Computed values

Calculations on hexagonal GeSiC2 [#187] (+1.5% [1-100] uniaxial strain) with r2SCAN+D3(BJ) yield a calculated smallest direct gap of 1.869 eV.